Simulation summary

orthorhombic Ta$_{2}$MgS$_{6}$ (space group Imm2); DFT-HSE06; theoretical lowest direct band-gap energy E$_{dir}$: 0.826 eV; m$_{h}$* (harmonic average over directions): 0.464 m₀
trigonal GeSe$_{2}$ (germanium diselenide) (space group P3$_{1}$21); DFT-PBEsol; ω$_{max}$(Γ) of the simulation cell: 277.4 1/cm
orthorhombic In$_{3}$SbTe$_{2}$ (IST) (space group Immm), fixed Sc$_{3}$SbTe$_{2}$ cell; r2SCAN+D3(BJ)+SOC; theoretical bandgap energy: 0.00 eV
Mg2ZnBe3As3H3 (space group R3); DFT-r2SCAN; average DOS within approximately ±0.4 eV of the Fermi level: 0.073 states/eV per atom; ω$_{max}$(Γ) of the simulation cell: 1576 1/cm